DFT results

| Compound | Symmetry | System | Functional | Remark | Result |
|---|---|---|---|---|---|
| SiGe5N8 | Pm | neutral Ge vacancy (site 1 of 5), 28-atom cell | r²SCAN | - | net spin moment of the cell 4 μB |
| ordered Hf₀.₇₅Zr₀.₂₅O₂ | Amm2 | lanthanum replacing hafnium (La_Hf) (site 2 of 2), 1 out of 6 | LAK | - | net spin moment of the cell 1 μB; largest spin moment on one atom 0.450 μB |
| AlBP₂ | - | silicon replacing aluminum (Si_Al) in a sheet, 1 out of 8 | PBEsol | - | net spin moment of the cell 1 μB; largest spin moment on one atom 0.119 μB |
| InS | P6₃/mmc | lead replacing indium (Pb_In), 1 out of 16 | optB86b-vdW | doubtful: the moment doesn't fit the electron count, so bands are partly filled on this k-mesh | net spin moment of the cell 0.555 μB; largest spin moment on one atom 0.090 μB |
| ordered AlTe₀.₅Se₀.₅ | P6₃mc | arsenic replacing selenium (As_Se), 1 out of 8 | r²SCAN | doubtful: the moment doesn't fit the electron count, so bands are partly filled on this k-mesh | net spin moment of the cell 0.556 μB; largest spin moment on one atom 0.078 μB |
| CsO₄Re | Fddd | tungsten replacing rhenium (W_Re), 1 out of 4 | MS2 | - | net spin moment of the cell 1 μB; largest spin moment on one atom 0.164 μB |
| marcasite-type RuSb2 | Pnnm | Ag substituting for Ru, 1 in 8 | vdW-DF-cx | doubtful | net spin moment of the cell 0.001 μB; largest spin moment on one atom 0.000 μB |
| Al₂As₂GaP | P3m1 | neutral vacant arsenic site (Va_As) (next to 1 Al and 3 Ga), 24-atom supercell | r²SCAN | doubtful | net spin moment of the cell 0.333 μB; largest spin moment on one atom 0.048 μB |
| CaCsH₃ | R3̄m | neutral vacant calcium site (Va_Ca), (111) biaxial strain ε = -1% (indexed on the ordered crystal's axes), 45 atoms per cell | PBE+D4 | - | net spin moment of the cell 2 μB; largest spin moment on one atom 0.261 μB |
| alpha-Ge₃N₄ | - | neutral vacant nitrogen site (Va_N) (site 2 of 4), 28-atom supercell | PBE | doubtful: the moment doesn't fit the electron count, so bands are partly filled on this k-mesh | net spin moment of the cell 0.552 μB; largest spin moment on one atom 0.027 μB |
| Al₂B₃N₅ | R3m | neutral vacant boron site (Va_B) (site 3 of 3), 40-atom supercell | PBEsol | doubtful | net spin moment of the cell 1.06 μB |
| In2GaAl3N6 | P3m1 | Hg substituting for Al (site 2 of 3), 1 in 9 | r²SCAN | doubtful: the moment doesn't fit the electron count, so bands are partly filled on this k-mesh | net spin moment of the cell 0.572 μB; largest spin moment on one atom 0.097 μB |
| ordered Sc₀.₆In₀.₄N | R3̄m | neutral vacant indium site (Va_In), 30-atom supercell | PBE | doubtful | net spin moment of the cell 0.011 μB; largest spin moment on one atom 0.001 μB |
| C₂GaV | R3m | tungsten replacing vanadium (W_V), 1 out of 7 | PBEsol | doubtful | net spin moment of the cell 0.165 μB; largest spin moment on one atom 0.030 μB |
| GeO₇SiY₂ | Cm | neutral vacant yttrium site (Va_Y), 33-atom supercell | PBE | - | net spin moment of the cell 2.997 μB; largest spin moment on one atom 0.454 μB |
| AlMgO₄Sc | R3m | neutral vacant magnesium site (Va_Mg), (0001) biaxial strain ε = +0.5% (indexed on the ordered crystal's axes), 28 atoms per cell | PBE | - | net spin moment of the cell 2 μB; largest spin moment on one atom 0.338 μB |
| ordered W₀.₅Mo₀.₅O₃ | P4/n | nitrogen replacing oxygen (N_O) (next to 1 Mo), with 4.17% nitrogen | PBE | - | net spin moment of the cell 1 μB; largest spin moment on one atom 0.322 μB |
| ordered InSe₀.₅S₀.₅ | - | arsenic replacing selenium (As_Se) in a sheet, 1 out of 8 | r²SCAN | - | net spin moment of the cell 1 μB; largest spin moment on one atom 0.257 μB |
| GaAlO3 | R32 | Ge substituting for Ga, 25% Ge | PBE+D3(BJ) | doubtful: the moment doesn't fit the electron count, so bands are partly filled on this k-mesh | net spin moment of the cell 0.722 μB; largest spin moment on one atom 0.198 μB |
| CrSiTe₃ | R3̄ | silver replacing chromium (Ag_Cr), 1 out of 6 | rev-vdW-DF2 | doubtful: the moment doesn't fit the electron count, so bands are partly filled on this k-mesh | net spin moment of the cell 14.8 μB; largest spin moment on one atom 3.037 μB |
| BBe₂CsF₂O₃ | R32 | neutral vacant boron site (Va_B), 36-atom supercell | rSCAN | - | net spin moment of the cell 3 μB; largest spin moment on one atom 0.755 μB |
| CaIn₂O₄ | Fd3̄m | neutral vacant calcium site (Va_Ca), 28-atom supercell | PBEsol | - | net spin moment of the cell 1.997 μB; largest spin moment on one atom 0.382 μB |
| ordered GaSe₀.₇₅S₀.₂₅ | P3m1 | nitrogen replacing sulfur (N_S), 1 out of 4 | PBE+D3(BJ) | doubtful | net spin moment of the cell 0.223 μB; largest spin moment on one atom 0.052 μB |
| WTiS2Te2 | P-6m2 | neutral Ti-on-Te antisite, 24-atom cell | vdW-DF2 | doubtful | net spin moment of the cell 0.304 μB |
| ordered Mg₀.₈Zn₀.₂O | R3̄m | hydrogen replacing oxygen (H_O) (site 3 of 3), 1 out of 20 | PBEsol | doubtful | net spin moment of the cell 0.245 μB; largest spin moment on one atom 0.015 μB |
| AlN | R-3m | neutral Al vacancy, under +0.8% of biaxial strain in the (111) plane, 32-atom cell | PBE+D3(BJ) | doubtful: the moment doesn't fit the electron count, so bands are partly filled on this k-mesh | net spin moment of the cell 0.892 μB; largest spin moment on one atom 0.033 μB |
| ordered Sn₀.₅Si₀.₅S₂ | P4̄m2 | neutral vacant silicon site (Va_Si), 24-atom supercell | rVV10 | doubtful: the moment doesn't fit the electron count, so bands are partly filled on this k-mesh | net spin moment of the cell 3.028 μB; largest spin moment on one atom 0.345 μB |
| K2CuAs | Cmcm | neutral As vacancy, 32-atom cell | PBE | doubtful: the moment doesn't fit the electron count, so bands are partly filled on this k-mesh | net spin moment of the cell 0.894 μB; largest spin moment on one atom 0.023 μB |
| zircon-type BNbO₄ | - | tungsten replacing niobium (W_Nb), 1 out of 6 | LDA | - | net spin moment of the cell 0.999 μB |
| GeO₈SiTh₂ | I4̄m2 | boron replacing germanium (B_Ge), 1 out of 4 | PBEsol | - | net spin moment of the cell 1 μB; largest spin moment on one atom 0.152 μB |
| ordered WS₀.₅Se₁.₅ | P3m1 | antimony replacing selenium (Sb_Se) (site 2 of 3), 1 out of 12 | r²SCAN+D3(BJ) | doubtful | net spin moment of the cell 0.000 μB; largest spin moment on one atom 0.000 μB |
| CrFe2Al | Fm-3m | neutral Cr vacancy, 32-atom cell | PBEsol | - | net spin moment of the cell 0.021 μB; largest spin moment on one atom 0.007 μB |